First-principles data

Task: estimate the DFT (LDA) result for AuSn [Pm$\bar{3}$m, no. 221] (remark: doubtful: it includes the strain energy of another functional's geometry).
Answer: ΔE relative to P4/mmm -1.94 meV atom⁻¹

Task: estimate the DFT-PBEsol result for Ti$_{3}$MoPd$_{2}$ [P$\bar{3}$m1, no. 164].
Answer: volume per atom 15.1 Å³/atom

Q: What does DFT-PBEsol give for WTa$_{2}$Si$_{2}$C$_{5}$ [R3m, no. 160]?
A: The average DOS within approximately ±0.2 eV of the Fermi level is 0.385 states/eV per atom.

Q: What does DFT (LDA) give for CdZnTe2 [P3m1]?
A: The volume per atom is 30.7 Å³/atom.